Task: estimate the BEEF-vdW on rev-vdW-DF2 geometries result for an ordered monolayer of the phosphonic acid C7H9O3P (R-PO(OH)2 → RPO3H* + ½ H2, R = benzyl) on bare Au(111) surface (Γ = 4.58 molecules nm⁻², 2/cell) (remark: not checked against measurements; without the herringbone reconstruction).
Answer: energy of reaction per attached molecule starting from the unfunctionalised substrate and the gas (negative if downhill) -0.19 eV and Φ_bare 5.38 eV

Task: estimate the harmonic transition-state theory on optB88-vdW//rev-vdW-DF2 result for the reaction W(C6H6)2* → W(cyclo[CCHCHCHCHCH])(C6H6)* + H* on W(110) (remark: the same calculation in rev-vdW-DF2 missed its lab check on barriers).
Answer: log10 of the forward rate coefficient in s⁻¹ at 200 °C 6.7, log10 of the forward rate coefficient in s⁻¹ at 300 °C 7.7, log10 of the forward rate coefficient in s⁻¹ at 400 °C 8.4 and log10 of the reaction probability per incident gas molecule at 300 °C 0.0

Task: estimate the r2SCAN + Landauer transport result for W at the interface of a Σ13 (431)[-111] symmetric tilt bicrystal of fcc Cu (solute in place of Cu, solute density per area 1.02 nm⁻²) (remark: this method missed its lab check on pure metals' clean boundaries; may not be converged).
Answer: additional specific resistance due to the solute 0.265 fΩ m², resistance-area product 0.407 fΩ m², R̄ 32.0 % and Landauer G/A 0.7868 ×10¹⁵ S/m²

Task: estimate the rev-vdW-DF2 result for an ordered monolayer of the carboxylic acid C12H25NO2 (R-COOH → RCOO* + ½ H2, R = 11-aminoundecyl) on bare Ir(111) surface (Γ = 4.49 molecules nm⁻², 2/cell) (remark: not checked against measurements; a thicker slab probably binds a little more strongly).
Answer: energy of reaction per attached molecule starting from the unfunctionalised substrate and the gas (negative if downhill) -1.71 eV and SAM formation energy per area vs the unfunctionalized surface and gas-phase precursor (favorable when negative) -7.7 eV/nm²

Q: What does harmonic transition-state theory on r2SCAN+rVV10//rev-vdW-DF2 give for the reaction chd* → cyclo[CH2CHCHCHCHCH]* + H* on Rh(111) precovered with 7.9 CO per nm² (1.01 nm² cell, chd: 1,3-cyclohexadiene) (remark: the same calculation in rev-vdW-DF2 missed its lab check on clean surfaces' barriers; any barrier to entering the layer is left out; the slab's lower magnetic state isn't used)?
A: The log10(reaction probability per collision from the gas) at 300 °C, site blocking by the layer ignored is 0.0.

Q: What does r2SCAN give for F interstitial at the Ga-core 90° Shockley partial dislocation in GaAs (gallium monoarsenide) (space group F-43m) (Burgers vector 1/6⟨112⟩, line along ⟨110⟩, glide plane (111), core structure: glide set, with the double-period reconstruction, one defect per 16.0 Å of line) (remark: this method missed its lab check in Si; includes the potential of a charged line, which depends on the cell)?
A: The defect–dislocation interaction energy, attraction counted as positive, Fermi energy 0.21 eV above the valence band edge is 2.13 eV and the defect–dislocation interaction energy, attraction counted as positive, Fermi energy 0.82 eV above the valence band edge is 0.91 eV.

Task: estimate the r2SCAN result for a free-standing 1.75 nm thick (100) film of CoSi (space group P213) (32 atomic layers, both faces Co/Si-terminated and cut 0.87 Å above the next Co/Si layer, with 5.2 O atoms/nm² adsorbed in an ordered layer on the top face, 300 K, current along the more conductive in-plane <100> axis) (remark: not checked against measurements; magnetic here, unlike the bulk, perhaps spuriously).
Answer: ballistic conductance per width G/W at -0.2 eV relative to the Fermi level 4.42 G₀/nm, ballistic conductance per width G/W at -0.1 eV relative to the Fermi level 3.25 G₀/nm, ballistic conductance per width G/W at +0.1 eV relative to the Fermi level 3.67 G₀/nm and ballistic conductance per width G/W at +0.2 eV relative to the Fermi level 4.25 G₀/nm

Task: estimate the PBEsol on r2SCAN+rVV10 geometries result for a polar Pca2_1 HfO2(001) slab between the (110) faces of two tungsten electrodes shorted together (8 cation planes thick, bcc W strained to fit the film, abrupt single-domain model, polarization counted from cubic fluorite, with 1 O added for each outermost cation at its top interface, polarized away from the top interface) (remark: not checked against measurements).
Answer: n-type Schottky barrier shift at the top interface with respect to the stoichiometric case 0.20 eV

Task: estimate the RPBE//r2SCAN+rVV10 result for the reaction Al(C2H5)2* + F* + C2H6(g) → Al(C2H5)3* + HF(g) at a top Al atom (originally bonded to 5 F) on α-AlF3(11-20) (1.39 nm² cell) (remark: not checked against measurements; a state may be metastable).
Answer: ΔE_rxn for the ligand-uptake step 2.84 eV

Q: What does HSE06 give for an N dangling bond (backed by two Si) with added F near the interface of Si3N4 on the polar faces of GaN (2.7 Å into the amorphous Si3N4 from interface 1, the Ga face, (0001), of GaN against Si3N4) (remark: one site in one model; the carrier is trapped on other atoms nearby; the site was built around H, so may be tight; a lower structure may be missing; not checked against measurements)?
A: The E_bind of F (isolated-atom reference, positive = stable against loss of the atom), same charge 0 with and without the atom is 2.07 eV.

Task: estimate the transition-state theory with Eckart tunneling on ωB97M-V//ωB97X-D3(BJ) result for the gas-phase formation of MoHF5 and GeH3F from MoF6 and GeH4 via ligand exchange (remark: not checked against measurements).
Answer: log10 k at 100 °C (high-pressure limit, k in cm³ molecule⁻¹ s⁻¹) -29.0, log10 k at 200 °C (high-pressure limit, k in cm³ molecule⁻¹ s⁻¹) -25.6, log10 k at 300 °C (high-pressure limit, k in cm³ molecule⁻¹ s⁻¹) -23.3 and log10 k at 400 °C (high-pressure limit, k in cm³ molecule⁻¹ s⁻¹) -21.7

Task: estimate the PBEsol ΔSCF on HSE06 geometries result for an In atom (bonded to 5 O at 2.11 to 2.20 Å; 5.0 Å from the defect's centre; 2.9 Å into the amorphous InGaZn4O7 from the interface) at an O vacancy with added 2 H (charge +4; 2.0 Å into the amorphous InGaZn4O7 from the interface) in a stack of amorphous InGaZn4O7 capped with amorphous HfO2 (remark: atoms' shifts narrowly missed their lab check; one small model of the interface; includes a wider rearrangement of the stack; the passivant doesn't stay bonded at the defect).
Answer: In 3d CLS vs. mean BE inside defect-free a-InGaZn4O7 0.72 eV, ΔE_init(In 3d) relative to the mean binding energy inside defect-free a-InGaZn4O7 0.76 eV and In 3d binding energy shift arising from final-state effects, relative to the average line inside the amorphous InGaZn4O7 in the absence of the defect -0.04 eV